When a neutral Ge antisite on the Sn site in La$_2$Cu$_2$GeSn in P$\bar{6}$m2 (24-atom cell, from the pure elements) is calculated with PBEsol, the energy of formation is -0.24 eV.

We ran r²SCAN on a neutral N self-interstitial in Ti$_4$InSbN$_2$ in P$\bar{6}$m2 (32-atom cell, from the pure elements) and found that its energy of formation is -0.03 eV.

We ran rVV10 on a neutral Se-on-Sn antisite (site 2 of 2) in Ta2Sn3Se10 in P-1 (30-atom cell, from the pure elements) and found that its energy of formation is 1.41 eV.

When a neutral vacancy on the Lu sublattice in LuCrO$_4$ in I4$_1$/amd (36-atom cell, from the pure elements) is calculated with r²SCAN (remark: doubtful), the energy of formation is 8.83 eV.

We ran SCAN+rVV10 on a neutral Se vacancy (site 1 of 4) in SnPt3Se8 in P-3m1 (36-atom cell, from the pure elements) (remark: doubtful: it includes the strain energy of another functional's geometry) and found that its energy of formation is 2.21 eV.

When a neutral Se antisite on the Cu site (next to 1 Cu, 2 S, 2 Se and 2 Zr) in Cu$_2$ZrSSeTe in P$\bar{1}$ (24-atom cell, from the pure elements) is calculated with PBEsol, the energy of formation is 1.43 eV.

We ran PBEsol on a neutral vacancy on the Si sublattice (site 5 of 5) in TiCo$_2$NiSi$_5$ in P3m1 (36-atom cell, from the pure elements) and found that its energy of formation is 3.03 eV.

When a neutral Hf vacancy (site 2 of 2) in Hf2TiC3 in P-3m1 (48-atom cell, from the pure elements) is calculated with r2SCAN+rVV10 (remark: doubtful: the cell's symmetry or starting geometry may have kept it from a lower structure), the energy of formation is 10.25 eV.